Computed values

[r²SCAN+rVV10] borophosphosilicate glass (Si28B6P4O75, B:P:Si = 3:2:14), reaction B-O + H2S → B-SH + H-O of one molecule with one B-O bond, at one 1.37 Å bond picked for a low transition state, with the attacked B bonded to 3 O, and the leaving O to 1 B and 1 Si at an angle of 118° to the bond, before the molecule comes (remark: the glass is a bond-switching model): atoms-in-molecules (AIM) charge on the B undergoing attack = 2.41 e, Bader charge of the leaving oxygen = -1.61 e